Simulation summary

Within PET-OMat-S (machine-learned potential), Ag1 Cd1 Cu1 Si1 Te4 [I-4] is found to have a min. optical phonon freq. at Γ (imag. as negative) of 32.86 cm⁻¹.

stannite Cu$_{2}$ZnSiTe$_{4}$ [I-42m] was studied in DFT-HSE06, where its min. optical phonon freq. at Γ (imag. as negative) equals 55.73 cm⁻¹.

Within rVV10, Ge5SnS5Te [P3m1] is found to have a min. optical phonon freq. at Γ (imag. as negative) of 21.68 cm⁻¹.

TaNb2Mo2Rh [I4mm] (at 4 GPa) was studied in PET-OMAD-S (machine-learned potential), where its min. optical phonon freq. at Γ (imag. as negative) equals 74.95 cm⁻¹.

Pb2 Se2 Sn1 Te1 [P-3m1] was studied in DFT-r2SCAN, where its min. optical phonon freq. at Γ (imag. as negative) equals -37.15 cm⁻¹.

Within PET-OMAD-S (machine-learned potential), Au2 Mo3 [I4/mmm] (fixed Ta$_{3}$Au$_{2}$ cell) is found to have a min. optical phonon freq. at Γ (imag. as negative) of 89.72 cm⁻¹.

Within BEEF-vdW, Cd1 Hg3 Te4 [Amm2] is found to have a min. optical phonon freq. at Γ (imag. as negative) of 13.69 cm⁻¹.

Within DFT-PBEsol, orthorhombic BaSi$_{2}$ (ε$_{biax}$ = +1.6% in the (010) plane, all other strains zero) is found to have a min. optical phonon freq. at Γ (imag. as negative) of 53.12 cm⁻¹.